DFT results

With r2SCAN+rVV10//rev-vdW-DF2, we obtain for the reaction ScCp2Cl* → ScCpCl* + (Cp)* on Al/Sc-terminated Al3Sc(111) (remark: the same calculation in rev-vdW-DF2 missed its lab check; DFT didn't follow the whole path) an energy barrier for the surface reaction from the adsorbed initial state of 0.26 eV and an apparent activation barrier, referenced to the gas-phase reactant of -1.15 eV.
Calculations on the reaction Ru(Me-amd)* → Ru(CH3NC(CH3)NCH2)* + H* on Ru(10-15) (Me-amd: N,N'-dimethylacetamidinate) with optB88-vdW//rev-vdW-DF2 (remark: the same calculation in rev-vdW-DF2 missed its lab check) yield an energy barrier for the surface reaction from the adsorbed initial state of 0.65 eV.
With optB88-vdW//rev-vdW-DF2, we obtain for WCl<sub>3</sub>_ads → WCl<sub>2</sub>_ads + Cl_ads on silicon-terminated tetragonal WSi<sub>2</sub>(112) (remark: the same calculation in rev-vdW-DF2 missed its lab check) an energy barrier for the surface reaction from the adsorbed initial state of 0.00 eV.
Calculations on splitting of Rh(C₂H₄)Cl₂* into co-products RhCl₂* and C₂H₄* on the (111) face of rhodium with rev-vdW-DF2 (remark: this method missed its lab check) yield an energy barrier for the surface reaction from the adsorbed initial state of 0.40 eV.
With RPBE//rev-vdW-DF2, we obtain for the H-transfer step from adsorbed MoH(CO)₃ to the Mo(110) surface, MoH(CO)₃* → Mo(CO)₃* + H* an energy barrier for the surface reaction from the adsorbed initial state of 0.28 eV.
With r2SCAN+rVV10//rev-vdW-DF2, we obtain for AlCl₂F(a) → AlClF(a) + Cl(a) on the Al-terminated (110) face of Al₃Ta (remark: the same calculation in rev-vdW-DF2 missed its lab check) an energy barrier for the surface reaction from the adsorbed initial state of 0.73 eV and an apparent activation barrier, referenced to the gas-phase reactant of -1.85 eV.
With r2SCAN+rVV10//rev-vdW-DF2, we obtain for the dissociation of adsorbed CHNH<sub>2</sub> into adsorbed CNH<sub>2</sub> and H on the Co/Si-terminated CoSi(100) surface (remark: the same calculation in rev-vdW-DF2 missed its lab check; the slab's lower magnetic state isn't used) an energy barrier for the surface reaction from the adsorbed initial state of 0.98 eV.
With rev-vdW-DF2, we obtain for the reaction SiCl2N(C(CH3)(NCH3))(CH3)* → Me-amd* + SiCl2* on Ni/Si-terminated NiSi(010) (axes b < a < c) (Me-amd: N,N'-dimethylacetamidinate) (remark: this method missed its lab check) an energy barrier for the surface reaction from the adsorbed initial state of 0.39 eV.
With r2SCAN+rVV10//rev-vdW-DF2, we obtain for the decomposition of adsorbed CH<sub>3</sub>CHCH to adsorbed CH<sub>3</sub>CCH and adsorbed H on the silicon-terminated (10-11) face of hexagonal MoSi<sub>2</sub> (remark: the same calculation in rev-vdW-DF2 missed its lab check) an energy barrier for the surface reaction from the adsorbed initial state of 0.82 eV.
Calculations on the reaction MoO(NH3)Cl* → MoO(HCl)(NH2)* on Mo/N-terminated β-Mo2N(001) with optB88-vdW//rev-vdW-DF2 (remark: the same calculation in rev-vdW-DF2 missed its lab check; only an estimate, as no saddle converged) yield an energy barrier for the surface reaction from the adsorbed initial state of 2.62 eV.
With r2SCAN+rVV10//rev-vdW-DF2, we obtain for the decomposition of surface-bound CHCHCHCHCH to surface-bound CHCHCH and C<sub>2</sub>H<sub>2</sub> on silicon-terminated CoSi<sub>2</sub>(111) (remark: the same calculation in rev-vdW-DF2 missed its lab check) an energy barrier for the surface reaction from the adsorbed initial state of 0.85 eV.
Calculations on the elementary step SiH<sub>3</sub>N(C(CH<sub>3</sub>)(NCH<sub>3</sub>))(CH<sub>3</sub>)* → SiH<sub>3</sub>* + Me-amd* over Ni-terminated δ-Ni<sub>2</sub>Si(100) in the b < a < c setting (Me-amd: N,N'-dimethylacetamidinate) with optB88-vdW//rev-vdW-DF2 (remark: the same calculation in rev-vdW-DF2 missed its lab check; it probably has a faster way to split; only an estimate, as no saddle converged) yield an energy barrier for the surface reaction from the adsorbed initial state of 0.78 eV and an apparent activation barrier, referenced to the gas-phase reactant of -1.95 eV.